DFT results

Calculations on the reaction of adsorbed H<sub>2</sub>O with adsorbed I to form adsorbed HI and OH on the Si-terminated (210) surface of HfSi (lattice constants b < c < a) with r2SCAN+rVV10//rev-vdW-DF2 (remark: the same calculation in rev-vdW-DF2 missed its lab check; a lower minimum lies just before the saddle) yield a reaction barrier referenced to the separately adsorbed reactants of 1.13 eV.

Calculations on the reaction Si3H8* + F* → SiH3SiH2SiH2* + HF* on Si-terminated hexagonal MoSi2(10-11) with RPBE//rev-vdW-DF2 (remark: the surface itself rearranges) yield a reaction barrier referenced to the separately adsorbed reactants of 1.83 eV.

With rev-vdW-DF2, we obtain for the surface reaction Al(CH<sub>3</sub>)<sub>3</sub>(ads) + NiCl<sub>2</sub>(ads) → Al(CH<sub>3</sub>)<sub>3</sub>Cl(ads) + NiCl(ads) on Al-terminated Ni<sub>2</sub>Al<sub>3</sub>(10-11) (remark: this method missed its lab check; further bonds break past the saddle) a reaction barrier referenced to the separately adsorbed reactants of 0.67 eV.

With optB88-vdW//rev-vdW-DF2, we obtain for the reaction Al(C2H5)3* + CuI* → Al(C2H5)3I* + Cu* on Al/Cu-terminated θ-CuAl2(101) (remark: the same calculation in rev-vdW-DF2 missed its lab check; only an estimate, as no saddle converged) a reaction barrier referenced to the separately adsorbed reactants of 1.12 eV.

Calculations on the reaction of adsorbed RuCl2(CO)3 with adsorbed B to give adsorbed RuCl(CO)3 and adsorbed BCl on Ru(0001) pre-covered with 23.9 B atoms per nm² (lateral cell area: 1.59 nm²) with optB88-vdW//rev-vdW-DF2 (remark: the same calculation in rev-vdW-DF2 missed its lab check on clean surfaces' barriers; an adsorbed state may be short-lived; the barrier may be too high, as the path starts above the reactants' lowest state; the surface itself rearranges; the layer rearranges into a higher form than its reference, and a lower one may exist; the search may have missed a lower arrangement of the layer) yield a reaction barrier referenced to the separately adsorbed reactants of 2.07 eV.

Calculations on the reaction SiH4* + F* → SiH3* + HF* on Si-terminated TaSi2(10-12) precovered with 15.7 F per nm² (1.53 nm² cell) with r2SCAN+rVV10//rev-vdW-DF2 (remark: the same calculation in rev-vdW-DF2 missed its lab check on clean surfaces' barriers; the surface itself rearranges; the layer rearranges into a lower form than its reference; an adsorbed state may be short-lived; it may split as it lands; the layer rearranges into a higher form than its reference, and a lower one may exist; the layer has a lower arrangement that the search missed; the search may have missed a lower arrangement of the layer; may include a further rebuilding of the surface; a lower path, on which other bonds change too, may exist) yield a reaction barrier referenced to the separately adsorbed reactants of 3.29 eV.

With rev-vdW-DF2, we obtain for the reaction H2* + Cl* → HCl* + H* on Ir(111) precovered with 7.8 Cl per nm² (1.03 nm² cell) (remark: this method missed its lab check on clean surfaces' barriers; the layer rearranges into a higher form than its reference, and a lower one may exist; the search may have missed a lower arrangement of the layer) a reaction barrier referenced to the separately adsorbed reactants of 0.39 eV and a reverse barrier height, E<sub>b</sub>,rev, from products at infinite separation on the surface of 0.52 eV.

With rev-vdW-DF2, we obtain for the reaction SiCH3* + H* → CH4* + Si* on Sc/Si-terminated ScSi(010) (axes c < a < b) (remark: this method missed its lab check; only an estimate, as no saddle converged) a reaction barrier referenced to the separately adsorbed reactants of 1.08 eV.

Calculations on the reaction Al(CH3CH(CH2)CH3)3Cl* + ZrCl3* → Al(CH3CH(CH2)CH3)2Cl* + Zr(CH3CH(CH2)CH3)Cl3* on Al-terminated D023-ZrAl3(110) with r2SCAN+rVV10//rev-vdW-DF2 (remark: the same calculation in rev-vdW-DF2 missed its lab check) yield a reaction barrier referenced to the separately adsorbed reactants of 0.57 eV.

With rev-vdW-DF2, we obtain for the reaction CH2CHCC* + O* → CHCHCC* + OH* on Rh(100) (remark: this method missed its lab check) a reaction barrier referenced to the separately adsorbed reactants of 1.34 eV.

Calculations on the reaction CH<sub>2</sub>C(O)CHC(CH<sub>2</sub>)O* + O* → CH<sub>2</sub>C(O)CHC(CH)O* + OH* on the Pt(111) surface with RPBE//rev-vdW-DF2 yield a reaction barrier referenced to the separately adsorbed reactants of 1.64 eV.

With RPBE//rev-vdW-DF2, we obtain for the reaction MoO2(acac)2* + O* → MoO2(acac)* + CH3C(O)2CHC(CH3)O* on Mo(111) (acac: acetylacetonate) (remark: the saddle is only one stage's, and another may be higher; the barrier may be too low, as DFT didn't follow the whole path; DFT didn't follow the whole path) a reaction barrier referenced to the separately adsorbed reactants of 1.14 eV.

Calculations on the reaction Co(EtCp)2* + H* → Co(EtCp)* + EtCpH* on Co(0001) (EtCpH: 1-ethylcyclopentadiene) with optB88-vdW//rev-vdW-DF2 (remark: the same calculation in rev-vdW-DF2 missed its lab check; the path may rise further; an H atom lies under the surface at this top, so a lower path may exist; only an estimate, as no saddle converged) yield a reaction barrier referenced to the separately adsorbed reactants of 1.31 eV.

With optB88-vdW//rev-vdW-DF2, we obtain for the reaction Zr(CH3)2Cp2* + H* → Zr(CH3)Cp2* + CH4* on Si-terminated ZrSi2(021) (axes c < a < b) (remark: the same calculation in rev-vdW-DF2 missed its lab check) a reaction barrier referenced to the separately adsorbed reactants of 1.24 eV.

Calculations on the reaction Ti(N(CH3)2)2Cl2* + SiI3* → Ti(N(CH3)2)2Cl* + SiClI3* on Si-terminated C49-TiSi2(021) (axes a < c < b) with r2SCAN+rVV10//rev-vdW-DF2 (remark: the same calculation in rev-vdW-DF2 missed its lab check; the surface itself rearranges; an adsorbate has partly split; further bonds break past the saddle; the top lies below the separated reactants or products) yield a reaction barrier referenced to the separately adsorbed reactants of 0.96 eV.